Computed values

Formula; Theory; log10 of the reverse rate coefficient in s⁻¹ per surface site at 300 °C, for unit coverages of the reacting species
MoO(CH3)Cl2(ads) → MoO(CH3)Cl(ads) + Cl(ads) on the Mo(110) surface; harmonic transition-state theory on RPBE//rev-vdW-DF2; 8.3
the reaction NH3* + F* → NH2* + HF* on Ru(0001); harmonic transition-state theory on RPBE//rev-vdW-DF2; 9.6